{"compound": "Fe12GaSi3", "space_group": "R-3m, rhombohedral", "method": "r2SCAN", "largest atomic moment [μB]": 2.66, "magnetisation [T]": 1.75, "size of the spin polarisation at Fermi level [%]": 45, "lead of parallel spins over the best other order [meV per magnetic atom]": 60}